DFT results

Q: What does r2SCAN+rVV10 give for O5RuV (P2_1/c, #14)?
A: The cell volume per atom is 10.3 Å3/atom.

Q: What does r2SCAN give for LiSm2Te5Y (C2/c, #15)?
A: The crystal density is 5.68 g cm⁻³ and the E_compound − E_competing phases is 0 meV/atom.

Task: estimate the PBEsol result for FeGeMg (P4/nmm, #129).
Answer: largest atom-resolved magnetic moment 1.21 μ_B, magnetisation μ0M 0.00 T, absolute value of the spin polarization at EF 0.00 % and ferromagnetic stabilization energy relative to the lowest competing magnetic order -35 meV per magnetic atom

Q: What does the learned potential PET-MAD, at its own relaxed structure and not DFT's give for GaTa3N6 (Pnma)?
A: The MLIP-relaxed volume is 11.68 Å3/atom, the MLFF-predicted E_form after MLFF relaxation is -1.021 eV per atom and the machine-learned force field energy above the hull of competing phases at MLFF-optimised geometries is 123 meV/atom.